Crystal; System; Method; Remark; Result
hydroxylated monoclinic ZrO2(-111) (4.5 bridging OH per nm²) with adsorbed HI; coverage 0.75 per nm², intact; r²SCAN+rVV10; "not checked against measurements; at best metastable, as a reacted form is lower in r2SCAN+rVV10"; adsorption energy (negative if bound) -0.49 eV
CH4 on a clean silicon (100) surface, p(2×2) reconstruction with asymmetric (buckled) dimers; coverage 0.85 per nm², intact; CCSD(T)-corrected RPA+rSE//r²SCAN+rVV10; this method missed its lab check; adsorption energy (negative if bound) -0.15 eV
Si2Cl6 adsorbed on fluorinated monoclinic HfO2(001), with 7.6 bridging F per nm²; coverage 0.95 per nm², intact; ωB97M-V//r²SCAN+rVV10; "not checked against measurements; partly dissociated, with a bond stretched by over 18%; one of several forms of this termination; the surface is metastable, as it has a lower form"; adsorption energy (negative if bound) -2.27 eV
adsorbed SiH3I on Si-terminated NbSi2(10-12); -; optB88-vdW//rev-vdW-DF2; "the same calculation in rev-vdW-DF2 missed its lab check; some starts fell apart, so it may be short-lived"; "adsorption energy (negative if bound) -0.53 eV; formation energy (against SiH4(g), HI(g) and H2(g)) -1.20 eV"